Simulation summary

DFT (r2SCAN) run on magnesium oxide (Fm-3m) finished: E_form = -3.04 eV per atom; vs experimental value: formation enthalpy -601.7 kJ/mol (periclase, 298 K, coarse crystals)
DFT (LDA) run on Sn2ZrS2Se4 (P3m1) (remark: doubtful: it includes the strain energy of another functional's geometry) finished: E_form = -0.76 eV per atom
MACE-MPA-0 (machine-learned potential) run on SnAu2Ag (Pmm2) finished: E_form = -0.07 eV per atom
DFT (PBE) run on HfAl2SrO6 (P-3m1) finished: E_form = -2.96 eV per atom
DFT (PBEsol) run on NiAl5 (C2/m) finished: E_form = -0.15 eV per atom
DFT (PBE) run on TaPb2AlO6 (Amm2) finished: E_form = -2.18 eV per atom
DFT (r2SCAN) run on Hg2Ca3 (P4/mbm) (remark: doubtful: it includes the strain energy of another functional's geometry) finished: E_form = -0.51 eV per atom; vs experimental value: formation enthalpy -239 kJ/mol, or -0.496 eV/atom (298 K, Knudsen effusion mass spectrometry)
PET-OMat-S (machine-learned potential) run on Y3Sc3FeSb2 (Amm2) finished: E_form = -0.59 eV per atom
r²SCAN+D3(BJ) run on Au3RbO2 (P-3m1) (remark: doubtful: it includes the strain energy of another functional's geometry) finished: E_form = -0.38 eV per atom
LAK run on CaIn2SbP (P63mc) (remark: doubtful: it includes the strain energy of another functional's geometry) finished: E_form = -0.61 eV per atom
PET-OMAD-S (machine-learned potential) run on VMoTa3C5 (R3m) finished: E_form = -0.49 eV per atom
PET-OMat-S (machine-learned potential) run on Al4TaTi (F222) finished: E_form = -0.16 eV per atom
DFT (PBE) run on Bi2Co3Te2 (C2/m) finished: E_form = -0.02 eV per atom
PET-OMat-S (machine-learned potential) run on Li3Au (P4/mmm) finished: E_form = -0.01 eV per atom
DFT (PBEsol) run on TaBiSe4 (Cmmm) finished: E_form = -0.33 eV per atom
BLYP run on In2Cu2AuNi (P3m1) finished: E_form = 0.03 eV per atom
rSCAN run on Sn2WZrS4 (P-6m2) (remark: doubtful: it includes the strain energy of another functional's geometry) finished: E_form = -0.86 eV per atom
PBE+U run on Al2Co6Eu3 (Im-3m) finished: E_form = 0.02 eV per atom
DFT (r2SCAN) run on SnPtS2Se2 (Imm2) (remark: doubtful: it includes the strain energy of another functional's geometry) finished: E_form = -0.46 eV per atom
SCAN run on ordered Hf0.25Zr0.75Se2 (I-42m) (remark: doubtful: it includes the strain energy of another functional's geometry) finished: E_form = -1.23 eV per atom
DFT (LDA) run on GaB2N3 (C2/m) finished: E_form = -0.94 eV per atom
DFT (PBE) run on LuVFe5Al6 (Imm2) finished: E_form = -0.35 eV per atom
DFT (PBE) run on Zn3Cd4Te7 (Imm2) finished: E_form = -0.45 eV per atom
SCAN run on Pt3Pd2 (R-3m) (remark: doubtful: it includes the strain energy of another functional's geometry) finished: E_form = -0.02 eV per atom